First-principles data

Calculations on barium cuprate (space group P4_2/mmc) (ion: O, by: vacancy, directions: 3) with r2SCAN+U (on a learned potential's structures, which DFT didn't relax again where its forces were small, with any size correction from that potential's own relaxations) (remark: here with no correction for the supercell's size) yield a migration barrier for O by vacancies in all three directions of 0.75 eV. Calculations on Zr2Ta (space group P-3m1) with DFT-r2SCAN yield a formation energy of 0.18 eV/atom. With DFT-r2SCAN, we obtain for Sc2Ti5O13 (space group Cmcm) a shear modulus of 68 GPa and a Young's modulus of 183 GPa. Calculations on v_O× in barium nickel trioxide (space group R-3m) with r2SCAN+U yield a change of the net moment by a vacancy of 2 μB. With DFT-HSE06, we obtain for TiSi3O8 (space group P2) a volume of 14.4 Å³/atom. Calculations on the (120) surface of GeAs2Se4 (space group P42/m) with r2SCAN+rVV10 yield a surface energy of 0.32 J/m2. With r2SCAN+rVV10, we obtain for Si7Se4S10 (space group Ibam) a net magnetic moment of 0.00 μB/atom. With DFT-r2SCAN, we obtain for SrCaBN2Cl (space group Pnma) a net magnetic moment of 0.00 μB/atom. Calculations on LiIrTeO6 (space group P-31c) with DFT-r2SCAN yield a bulk modulus of 76 GPa. Calculations on K5Au3Hf4O12 (space group C2/m) with DFT-r2SCAN yield a volume of 15.4 Å³/atom. With DFT-HSE06, we obtain for LiSiB (space group F-43m) a computed band gap of 0.68 eV. Calculations on the (101) surface of LaRuAl (space group Pnma) with RPBE (remark: on (101), next to La and Ru) yield a barrier to splitting gaseous N2 in RPBE of 1.02 eV, a barrier to splitting adsorbed N2 in RPBE of 1.75 eV and a transition-state energy for splitting N2 in RPBE of 1.02 eV.